CdTe (F-43m) with N replacing 3.12% of the Te atoms (4.5×10²⁰ cm⁻³), periodic array of neutral dopants, at the undoped r2SCAN+rVV10 lattice, no spin-orbit coupling | LAK on r2SCAN geometries (remark: not checked against measurements) | hole–dopant scattering potential (rms matrix element × cell volume) for states 0.48 Å⁻¹ apart and 0.18 eV from the band edge: 55 eV Å³
InSb (F-43m) with Zn replacing 6.25% of the In atoms (9.0×10²⁰ cm⁻³), periodic array of neutral dopants, at the undoped r2SCAN+rVV10 lattice, no spin-orbit coupling | TASK on r2SCAN geometries (remark: not checked against measurements) | hole–dopant scattering potential (rms matrix element × cell volume) for states 0.68 Å⁻¹ apart and 0.27 eV from the band edge: 43 eV Å³
AlSb (F-43m) at 6.25% Ge occupancy of the Sb site (1.1×10²¹ Ge atoms per cm³), periodic array of neutral dopants, at the undoped r2SCAN+rVV10 lattice, no spin-orbit coupling | HSE06 on r2SCAN geometries (remark: not checked against measurements) | hole–dopant scattering potential (rms matrix element × cell volume) for states 0.72 Å⁻¹ apart and 0.22 eV from the band edge: 47 eV Å³
GaSb (F-43m) with Si on 3.12% of the Sb sites (5.5×10²⁰ cm⁻³), periodic array of neutral dopants, at the undoped r2SCAN+rVV10 lattice, no spin-orbit coupling | DFT-r2SCAN (remark: not checked against measurements) | hole–dopant scattering potential (rms matrix element × cell volume) for states 0.52 Å⁻¹ apart and 0.30 eV from the band edge: 25 eV Å³
In-doped Si3Ge (P-4m2, 0.521% of Si sites substituted, 1.9×10²⁰ cm⁻³), ordered alloy, periodic array of neutral dopants, site beside 2 Si and 2 Ge, at the undoped r2SCAN lattice, site symmetry mm2, no spin-orbit coupling | TASK on r2SCAN geometries (remark: not checked against measurements; another form is close in energy, and other methods may prefer it) | hole–dopant scattering potential (rms matrix element × cell volume) for states 0.40 Å⁻¹ apart and 0.08 eV from the band edge: 380 eV Å³
3C-SiC:Be (F-43m, [Be] = 3.0×10²¹ cm⁻³, 6.25% of Si sites), periodic array of neutral dopants, at the undoped r2SCAN lattice, site symmetry -43m, no spin-orbit coupling | DFT-r2SCAN (remark: not checked against measurements; another form is close in energy, and other methods may prefer it) | hole–dopant scattering potential (rms matrix element × cell volume) for states 1.02 Å⁻¹ apart and 0.17 eV from the band edge: 69 eV Å³
ZnTe (F-43m) with P replacing 3.12% of the Te atoms (5.6×10²⁰ cm⁻³), periodic array of neutral dopants, at the undoped r2SCAN+rVV10 lattice, no spin-orbit coupling | LAK on r2SCAN geometries (remark: not checked against measurements) | hole–dopant scattering potential (rms matrix element × cell volume) for states 0.52 Å⁻¹ apart and 0.21 eV from the band edge: 30 eV Å³
InAs (F-43m) at 6.25% Ca occupancy of the In site (1.1×10²¹ Ca atoms per cm³), periodic array of neutral dopants, at the undoped r2SCAN+rVV10 lattice, no spin-orbit coupling | DFT-r2SCAN (remark: not checked against measurements) | hole–dopant scattering potential (rms matrix element × cell volume) for states 0.73 Å⁻¹ apart and 0.26 eV from the band edge: 32 eV Å³